Simulation summary

compound; space group; system; method; remark; result
LiCdBi; F-43m; (100) surface; r2SCAN+D4; perhaps lowered by a distortion; surface energy 0.48 J/m²
BiIn2Se5; #12; without spin polarization; r2SCAN+rVV10; -; ΔHf -0.53 eV per atom